DFT results

[optB88-vdW] Ga₂SbP (space group P-4m2, tetragonal): E_mix (ref. GaSb and GaP, both F-43m) = 70.23 meV atom⁻¹